Simulation summary

cubic FRb3Te in Pm-3m, cubic, +3% biaxial strain in (001), no Poisson relaxation
functional: LDA
lowest optical phonon at the zone centre (negative if imaginary): 43.84 cm⁻¹

HfTi2Pt4As4 in I-42m
functional: PBEsol
lowest optical phonon at the zone centre (negative if imaginary): 85.89 cm⁻¹

orthorhombic MgSiAs2 (magnesium silicon arsenide) in Pna21, orthorhombic
functional: PBEsol
lowest optical phonon at the zone centre (negative if imaginary): 56.25 cm⁻¹
mean electronic relative permittivity: 10.14
long-wavelength refractive index (mean over directions): 3.184

monoclinic SSeTe2Zn4 in Cm, monoclinic, +3% [010] uniaxial strain, lateral dimensions fixed
functional: PET-OMat-S (machine-learned potential)
lowest optical phonon at the zone centre (negative if imaginary): 44.69 cm⁻¹